When orthorhombic Ir2NiCuAl8 [C222] is calculated with MACE-MPA-0 (machine-learned potential), the V/N is 15.2 Å3/atom. When cubic BAs (sheared by +3.38% between the [001] and [110] axes) is calculated with PBE, the strain energy is 7.198 meV per atom and the τ_shear is 4.870 GPa. When rhombohedral CdMnSe2 [R-3m] (under biaxial strain of +1.2% in the (0001) plane) is calculated with PBEsol, the net magnetic moment μ is 0.00 μ_B/atom. We ran PBEsol on rhombohedral Bi2FeAlO6 [R3] (under biaxial strain of +3% in the (0001) plane) (remark: not the ground state) and found that its net magnetic moment μ is 0.50 μ_B/atom. When orthorhombic W2MoO9 [Cmmm] (under biaxial strain of +1.6% in the (001) plane) is calculated with HSE06@PBE, the calculated minimum direct band gap is 2.477 eV. We ran PET-OMat-S (machine-learned potential) on tetragonal FePt2Pd [P4/mmm] (remark: not the ground state) and found that its V/N is 14.8 Å3/atom. We ran PET-OMat-S (machine-learned potential) on MgY2S4 [P-6m2] (on the lattice of MgY2Se4) and found that its lowest zone-center optical phonon frequency (negative if imaginary) is 57.26 cm⁻¹. We ran HSE06@PBE on Y2SiWO8 [I-4] and found that its calculated minimum direct band gap is 4.881 eV. We ran mBJ on Y3In4N7 [C2/m] and found that its calculated bandgap energy is 2.19 eV. When WMo3Si8 [C2/m] (-0.8% biaxial strain in the (001) plane) is calculated with PBEsol, the D(E) averaged from about 0.4 eV below to about 0.4 eV above E_F is 0.117 states/eV per atom, the strain energy is 2.894 meV per atom and the mean in-plane stress (negative in compression) is -4.294 GPa. When hexagonal InAlO3 [P6_3/mmc] is calculated with GW (G₀W₀@PBE), the calculated bandgap energy is 3.77 eV. We ran r2SCAN on monoclinic ordered Sn0.4Ge0.6 [Cm] (under biaxial strain of +1.5% in the (001) plane) and found that its V/N is 28.1 Å3/atom.